When a two-dimensional structure of lead titanium bromide (PbTiBr6) (uniaxial strain ε_xx = +0.8%, x ∥ shortest lattice vector) is calculated with DFT (LDA), the electron affinity is 5.38 eV.